Computed values

r2SCAN run on Na₂AcLuSe₄ [P2/m] finished: formation enthalpy = -1.94 eV/atom
PBEsol run on Na₂N₃I [P4/mbm] finished: formation enthalpy = -0.55 eV/atom
r2SCAN+rVV10 run on CaMg₂P₂O₈ [P-3] finished: formation enthalpy = -2.96 eV/atom
r2SCAN run on Al₂S₂Te [C2/m] (remark: doubtful: it includes the strain energy of another functional's geometry) finished: formation enthalpy = -0.93 eV/atom
r2SCAN run on Cd₂HgSeTe₂ [C2] finished: formation enthalpy = -0.42 eV/atom
LAK run on Cd₅SnS₄Te₂ [P3m1] (remark: doubtful: it includes the strain energy of another functional's geometry) finished: formation enthalpy = -0.65 eV/atom
PBEsol+D3(BJ) run on BeZnO2 [I-42d] (remark: doubtful: it includes the strain energy of another functional's geometry) finished: formation enthalpy = -2.09 eV/atom
PBEsol+D3(BJ) run on CsMg₂Hg₂As₃ [Pmmm] finished: formation enthalpy = -0.50 eV/atom
rev-vdW-DF2 run on Zr₂Ni₂Si [Immm] (remark: doubtful: it includes the strain energy of another functional's geometry) finished: formation enthalpy = -0.69 eV/atom
SCAN run on B₃As₂Sb [P-4m2] (remark: doubtful: it includes the strain energy of another functional's geometry) finished: formation enthalpy = 0.11 eV/atom
PBEsol run on LiAg₂SO₄F [P-42m] finished: formation enthalpy = -1.27 eV/atom
r2SCAN run on Mo₃Rh₂Ni [P-6m2] finished: formation enthalpy = 0.02 eV/atom
SevenNet-0 (machine-learned potential) run on MgSe₂ [C2/m] finished: formation enthalpy = -0.75 eV/atom
HSE06 run on MgLaPt [P4/nmm] (remark: doubtful: it includes the strain energy of another functional's geometry) finished: formation enthalpy = -0.94 eV/atom
HSE06 run on VAu₃ [Pm-3m] finished: formation enthalpy = -0.14 eV/atom
SCAN run on NaSrAs [F-43m] finished: formation enthalpy = -1.00 eV/atom
PBEsol run on V₆RhCo [Pm-3] finished: formation enthalpy = -0.27 eV/atom
BEEF-vdW run on Hf3Au [Pm-3n] finished: formation enthalpy = -0.21 eV/atom
r2SCAN run on TiGeO4 [C2221] (remark: doubtful: it includes the strain energy of another functional's geometry) finished: formation enthalpy = -2.43 eV/atom
PBEsol+D3(BJ) run on MgHgSe₂ [P3m1] (remark: doubtful: it includes the strain energy of another functional's geometry) finished: formation enthalpy = -0.63 eV/atom
r2SCAN run on CdHg₂Cu₂Te₅ [R3m] finished: formation enthalpy = -0.16 eV/atom
HSE06 run on IrPdZnGa [F-43m] (remark: doubtful: it includes the strain energy of another functional's geometry) finished: formation enthalpy = -0.60 eV/atom
PBEsol run on Pb₆STe₅ [C2/m] finished: formation enthalpy = -0.39 eV/atom
mBEEF run on Ca₅Bi₂O₂ [P4/mmm] finished: formation enthalpy = -1.90 eV/atom